Calculated properties

## bare TiN(100), surface Ti atom (bonded to 5 N, and to C of the adsorbate; 0.1 Å below the adsorbate-free surface's top heavy atom) beside intact adsorbed GaEt3, coverage 0.86 per nm²
PBEsol ΔSCF on r2SCAN+rVV10 geometries results
remark: its lab check passed, but had no case like this
ΔBE(Ti 2p3/2) vs. the substrate peak: 0.06 eV

## bare TiSi2 (001) substrate (C54 phase), surface Ti atom (bonded to H and 8 Si; level with the adsorbate-free surface's top heavy atom) beside intact adsorbed trisilylamine, 0.64 nm⁻² coverage
r2SCAN ΔSCF on r2SCAN+rVV10 geometries results
remark: its lab check passed, but had no case like this; the thin slab distorts; the surface is metastable, as it has a lower form; at best metastable, as a reacted form is lower; a bond of the surface opens
ΔBE(Ti 2p3/2) vs. the substrate peak: 0.32 eV
initial-state part of BE(Ti 2p3/2) − BE(substrate Ti 2p3/2): 0.59 eV
final-state term of ΔEB(Ti 2p3/2) relative to the substrate peak: -0.27 eV